DFT results

| Compound | Symmetry | Case | Theory | Result |
|---|---|---|---|---|
| (110)-oriented intermetallic SrGaBi surface | Pnma, no. 62 | 8.4 Å film | r2SCAN | work function 3.4 eV |
| CoSbS3 | C2/m, no. 12 | two-dimensional (2D) nanosheet, 1 layer | rev-vdW-DF2 | ionization energy 5.4 eV |